Computed values

Formula	System	Theory	Remark	Result
reaction Al(CH3CH(CH2)CH3)I2* → AlI2* + CH3CH(CH2)CH3* on Al/Cu-terminated η2-CuAl(001) (axes b < c < a)	-	optB88-vdW//rev-vdW-DF2	the same calculation in rev-vdW-DF2 missed its lab check	activation barrier relative to the adsorbed reactant 0.60 eV; transition-state energy referenced to the vapor-phase reactant -2.01 eV
aqueous equilibrium [Bi(SO4)(H2O)6]⁺ + SO4²⁻ ⇌ [Bi(SO4)2(H2O)6]⁻	ligand, in any protonation state: sulfate	PBE0-D3(BJ)/SMD//B3LYP-D4 with 12 explicit outer waters	the same calculation in ωB97M-V/SMD missed its lab check; the method's mean absolute error on like measurements is 3.3 log units	lg K for complex formation at 25 °C 3.3
4H-SiC(0001), with one OH on each top Si atom	ordered monolayer of the aminosilane C12H29NSi (O-H* + R-SiMe2(NMe2) → O-SiMe2R* + HNMe2, R = octyl), 3.05 molecules per nm², 1 per cell	rev-vdW-DF2	this kind of calculation missed its lab check; on the hexagonally stacked one of this polytype's two terraces; such tilts were far too large	chain tilt angle from the surface normal 45 degrees
non-crystalline In–Ga–Zn oxide with [In]:[Ga]:[Zn] = 4:1:1	O atom (bonded to 4 In at 2.06 to 2.35 Å) (the lower in coupling of 2 such), defect-free quenched configuration #5	r2SCAN with semicore states	such values missed their lab check; a learned potential made the glass	¹⁷O C_Q -3.07 MHz
amorphous In-Ga-Zn oxide (In:Ga:Zn = 1:2:1)	O atom (bonded to 2 In, 1 Ga and 1 Zn; 2.60 Å from the defect) at an O vacancy holding two H (charge +2; as one H on metal and a hydroxyl; the missing O was bonded to 2 Ga and 1 Zn; nearest metals Ga at 1.7 Å, Zn at 2.1 Å, Ga at 2.9 Å, Ga at 3.1 Å and Zn at 3.3 Å)	r2SCAN	not checked against measurements; a learned potential made the glass; includes a lasting rearrangement of the glass; without the cell's charged background, about 0.2 eV higher per unit of positive charge; with the core hole its sign may differ	ΔEB(O 1s, initial state) with respect to the pristine-film O average -0.39 eV; O 1s binding energy shift without final-state effects, relative to the same atom in the absence of the defect -0.33 eV
Rh_6 cluster on α-cristobalite SiO2(101) (4.9 NH2/nm²)	most stable isomer lying flat on the surface	r2SCAN+rVV10	may include a change of the surface itself; the surface is metastable, as it has a lower form; the flat form isn't level	min. d(Rh–Rh), intracluster 2.36 Å; closest contact with a surface N atom 1.98 Å; overall charge state of the cluster from Bader charge analysis -0.17 e; sum of the Hirshfeld spin moments of the cluster atoms 2.0 Bohr magnetons; metal–support adhesion energy of the whole cluster, with the free cluster held in its adsorbed shape (positive if bound) 3.80 eV
gaseous GeCl(NMe2)	name: chloro(dimethylamido)germanium	G0W0@ωB97X-D3(BJ)//ωB97X-D3(BJ)	-	binding energy of the occupied level numbered 7 from the HOMO, degenerate sets counted once 15.0 eV; binding energy of the occupied level numbered 8 from the HOMO, degenerate sets counted once 15.6 eV; binding energy of the occupied level numbered 9 from the HOMO, degenerate sets counted once 16.0 eV; binding energy of the occupied level numbered 10 from the HOMO, degenerate sets counted once 17.3 eV
MoCl5 on the bare GaAs(110) surface	molecular adsorption, coverage 0.74 nm⁻²	ωB97M-V//r2SCAN+rVV10	the same calculation in r2SCAN+rVV10 missed its lab check; partly dissociated, with a bond stretched by over 18%	adsorption energy E_ads (negative = exothermic) -2.56 eV
distorted cubic TaN(100) without adsorbates	N atom (bonded to 2 C and Hf, and to Ta of the surface; N-C 1.47 Å, N-Hf 2.29 Å, N-surface Ta 2.30 Å; one of 2 alike) of intact adsorbed Hf(NMe2)4, θ = 0.65 nm⁻²	RPBE ΔSCF on r2SCAN+rVV10 geometries	its lab check passed, but had no case like this; the thin slab distorts; the surface is metastable, as it has a lower form; the slab is probably too thin, so it may be 0.4 eV off; the hole is probably overscreened in this small cell	N 1s binding energy (referenced to the Fermi level, calibrated to one measured line) 399.20 eV; N 1s CLS relative to the substrate component 0.75 eV
reaction Ir(C2H4)2(Cp)* → Ir(cyclo[CCHCHCHCH])(C2H4)2* + H* on Ir(111) precovered with 3.7 NH per nm²	A = 1.61 nm²	harmonic transition-state theory on optB88-vdW//rev-vdW-DF2	the same calculation in rev-vdW-DF2 missed its lab check on clean surfaces' barriers; the layer has a lower arrangement that the search missed; the layer rearranges into a lower form than its reference; the search may have missed a lower arrangement of the layer; may be too fast, as any rise to the separated fragments isn't counted	log10 of the forward rate coefficient in s⁻¹ at 200 °C 9.2; log10 of the forward rate coefficient in s⁻¹ at 300 °C 9.8; log10 of the forward rate coefficient in s⁻¹ at 400 °C 10.2
cleavage of one Al–N(CH3)2 bond in adsorbed Al(N(CH3)2)3 to give Al(N(CH3)2)2* + N(CH3)2* on the Al-terminated RuAl(100) slab precovered by 16.1 O atoms per nm²	A = 1.61 nm²	harmonic transition-state theory on RPBE//rev-vdW-DF2	the surface itself rearranges; counts from the reactant's rearranged layer; the top may be too high, as its layer is in a higher form than the reactant's; may include a further rebuilding of the surface; any barrier to entering the layer is left out; only an estimate, as no saddle converged; may be too fast, as any rise to the separated fragments isn't counted	decadic logarithm of the reactive sticking coefficient at 300 °C in the absence of blocking by the layer -7.3
GaN in the sodium chloride structure with Mg occupying 18.8% of the cation positions and 6.25% of the N positions left vacant to balance the charge	fully relaxed, single Ga39Mg9N45 SQS	HSE06 on r2SCAN+rVV10 geometries	the same calculation in r2SCAN+rVV10 missed its lab check	relative energy (wurtzite phase = 0) 500.9 meV per formula unit